Computed values

reaction CoCp2* → Co(Cp)* + (Cp)* on Co(0001) by harmonic transition-state theory on RPBE//rev-vdW-DF2 (remark: it probably has a faster way to split; the saddle is mainly another motion than the bond's breaking) => base-10 logarithm of the forward reaction rate constant in s⁻¹ at 200 °C -3.0, base-10 logarithm of the forward reaction rate constant in s⁻¹ at 300 °C -0.4, base-10 logarithm of the forward reaction rate constant in s⁻¹ at 400 °C 1.5, log10 kb (s⁻¹ per site, unit coverages) at 300 °C -7.1, log10 of the reaction probability per incident gas molecule at 300 °C -17.6
methylated amorphous SiO2 (a model of SiOCH), with 2.8 Si-CH3 and 1.4 OH per nm², reaction O-H* + Mo(C6H6)2 → O-Mo(C6H6)(C6H6·H)*, 1.45 nm² cell by r2SCAN+rVV10 (remark: this method missed its lab check on barriers; a lower path may exist; a structure isn't fully relaxed; one patch of a glass that a learned potential made; the slab may have a lower form) => ΔE‡ relative to the separated reactants 0.71 eV
clean (110) surface of tungsten, reaction HfI4 → HfI3* + I* at a full inhibitor layer of butylphosphonic acid (bound by BuPO3H2 → PC4H10O3* + ½ H2; 5.4 per nm²), less one molecule per cell,, simulation cell cross-section 1.48 nm² by r2SCAN+rVV10 (remark: the inhibitors move aside, over an unknown barrier; the reference layer relaxed to a lower form) => Bader charge of the reacting W atom at the transition state 0.10 e, Bader charge of the reacting Hf atom at the transition state 2.04 e, Bader charge of the reacting I atom at the transition state -0.47 e
the reaction SiH3OC(CH3)(CHC(CH3)(O))* → acac* + SiH3* on Ir(111), acac: acetylacetonate by r2SCAN+rVV10//rev-vdW-DF2 (remark: the same calculation in rev-vdW-DF2 missed its lab check; the path may rise further; the barrier may be far too high, as the path may not begin at the reactant's lowest pose; it probably has a faster way to split; only an estimate, as no saddle converged; further bonds break past the saddle) => ETS relative to the gas-phase reactant -1.17 eV
one Pd atom on free-standing monolayer 1H-MoS2 with one S vacancy in the upper face, at the transition state for passing through by r2SCAN+rVV10 => sheet distortion energy (E_dist) 5.85 eV
adsorbed HCl on Si-terminated CoSi2(111) carrying 8.1 pre-adsorbed Cl per nm², cell cross-section 1.12 nm^2 by rev-vdW-DF2 (remark: the surface itself rearranges) => net Bader charge of the adsorbate -0.01 e, adsorption-induced work function shift Δφ 0.36 eV, maximum harmonic vibrational wavenumber of the adsorbate 2804 1/cm
gas-phase reaction Al(CH3CH(CH2)CH3)2(Me-amd) → Al(CH3CH(CH2)CH3)(Me-amd) + CH3CH(CH2)CH3, Me-amd: N,N'-dimethylacetamidinate by a collision-limit estimate on ωB97M(2)//PBE0-D3(BJ) with Lindemann falloff (remark: not checked against measurements) => decadic logarithm of the maximum rate coefficient in s⁻¹ at 300 °C in 100 Pa of N2 -10.7
reaction NbF5(NH3)(g) + e⁻ → NbF5⁻(g) + NH3(g) by PBE0-D3(BJ)//ωB97X-D3(BJ) (remark: not checked against measurements) => 0 K thermochemical threshold energy -0.65 eV